Compound & Space group & Method & Remark & Mixing energy relative to Au$_{3}$Bi$_{3}$In$_{2}$Sn and Au$_{3}$Cu$_{3}$In$_{2}$Sn in the P3m1 structure [meV/atom] \\
\hline
Au3 Bi1 Cu2 In2 Sn1 & P3m1 & GGA-PBE & doubtful: the cell and its end members may not have kept one structure & -8.595 \\